{"formula": "Ga2GeO5", "sg": "Pnnm, orthorhombic", "case": "neutral vacancy on the Ge sublattice (V_{Ge}), Ge-rich", "xc": "r²SCAN", "defect formation energy [eV]": 9.42}
{"formula": "BaRh2Si2", "sg": "P21/c, monoclinic", "case": "neutral vacancy on the Ba sublattice (V_{Ba}), Ba-rich", "xc": "r²SCAN", "defect formation energy [eV]": 3.55}
{"formula": "CaNi2P2", "sg": "I4/mmm, tetragonal", "case": "neutral vacancy on the Ca sublattice (V_{Ca}), Ca-rich", "xc": "r²SCAN", "defect formation energy [eV]": 3.33}
{"formula": "Y2Fe17C3", "sg": "R-3m, rhombohedral", "case": "neutral vacancy on the Y sublattice (V_{Y}), Y-rich", "xc": "r²SCAN", "defect formation energy [eV]": 5.19}
{"formula": "La4Ni3O8", "sg": "I4/mmm, tetragonal", "case": "neutral vacancy on the Ni sublattice (V_{Ni}), site 4e at 0 0 0.12, Ni-rich", "xc": "r²SCAN+U", "defect formation energy [eV]": -0.06}
{"formula": "La3Ni2B2N3", "sg": "I4/mmm", "case": "neutral N vacancy, site 2b at 0 0 0.5, N-rich", "xc": "r²SCAN", "defect formation energy [eV]": 2.92}
{"formula": "SrCo2As2", "sg": "I4/mmm, tetragonal", "case": "neutral vacancy on the Co sublattice (V_{Co}), Co-rich", "xc": "r²SCAN", "defect formation energy [eV]": 0.43}
{"formula": "Tl3Pm2ErTe6", "sg": "C2/m, monoclinic", "case": "neutral vacancy on the Tl sublattice (V_{Tl}), site 2a at 0 0 0, Tl-rich", "xc": "r²SCAN+rVV10", "defect formation energy [eV]": 0.63}
{"formula": "CaRu2As2", "sg": "I4/mmm", "case": "neutral Ca vacancy, Ca-rich", "xc": "r²SCAN", "defect formation energy [eV]": 3.07}
{"formula": "post-perovskite CaRhO3", "case": "neutral vacancy on the Rh sublattice (V_{Rh}), Rh-rich", "xc": "r²SCAN", "defect formation energy [eV]": 4.63}
{"formula": "rock-salt YN", "sg": "Fm-3m", "case": "neutral Y vacancy, Y-rich", "xc": "r²SCAN", "defect formation energy [eV]": 8.67}
{"formula": "Pd2MnIn", "sg": "Fm-3m, cubic", "case": "neutral vacancy on the Mn sublattice (V_{Mn}), Mn-rich", "xc": "r²SCAN", "defect formation energy [eV]": 1.50}
{"formula": "Ni4B3", "sg": "C2/c, monoclinic", "case": "neutral vacancy on the Ni sublattice (V_{Ni}), site 8f at 0.21 0.43 0.79, Ni-rich", "xc": "r²SCAN", "defect formation energy [eV]": 1.49}
{"formula": "rock-salt SnAs", "case": "neutral vacancy on the Sn sublattice (V_{Sn}), Sn-rich", "xc": "r²SCAN", "defect formation energy [eV]": 0.98}
{"formula": "CaAl4", "sg": "I4/mmm, tetragonal", "case": "neutral vacancy on the Al sublattice (V_{Al}), site 4e at 0 0 0.39, Al-rich", "xc": "r²SCAN", "defect formation energy [eV]": 0.59}
{"formula": "Co2TaAl", "sg": "Fm-3m, cubic", "case": "neutral vacancy on the Ta sublattice (V_{Ta}), Ta-rich", "xc": "r²SCAN", "remark": "ends as Co on Ta's site beside a vacancy of Co", "defect formation energy [eV]": 3.62}
{"formula": "ZnIn2SnP4", "sg": "I-42m", "case": "neutral Sn vacancy, Sn-rich", "xc": "r²SCAN", "remark": "ends as P on Sn's site beside a vacancy of P", "defect formation energy [eV]": 2.46}
{"formula": "La2SnF8", "sg": "C2/m, monoclinic", "case": "neutral vacancy on the F sublattice (V_{F}), site 4i at 0.47 0 0.22, F-rich", "xc": "r²SCAN", "remark": "Another defect let the crystal relax to a form that is 4 meV per atom lower, so the crystal is unstable at 0 K", "defect formation energy [eV]": 5.34}
{"formula": "SrPtIn", "sg": "Pnma, orthorhombic", "case": "neutral vacancy on the Pt sublattice (V_{Pt}), Pt-rich", "xc": "r²SCAN", "defect formation energy [eV]": 1.97}
{"formula": "ZrRh3B", "sg": "Pm-3m, cubic", "case": "neutral vacancy on the Rh sublattice (V_{Rh}), Rh-rich", "xc": "r²SCAN", "defect formation energy [eV]": 0.21}
{"formula": "Ba2NiCuP2", "sg": "P-6m2", "case": "neutral Cu vacancy, Cu-rich", "xc": "r²SCAN", "defect formation energy [eV]": 0.83}
{"formula": "Mo3RhB3", "sg": "Cmcm, orthorhombic", "case": "neutral vacancy on the Mo sublattice (V_{Mo}), site 8f at 0 0.29 0.11, Mo-rich", "xc": "r²SCAN", "defect formation energy [eV]": 2.64}
{"formula": "BaCu2P4", "sg": "Fddd, orthorhombic", "case": "neutral vacancy on the Ba sublattice (V_{Ba}), Ba-rich", "xc": "r²SCAN", "defect formation energy [eV]": 3.86}
{"formula": "Ag2MgSnS4", "sg": "I-4, tetragonal", "case": "neutral vacancy on the S sublattice (V_{S}), S-rich", "xc": "r²SCAN", "defect formation energy [eV]": 2.04}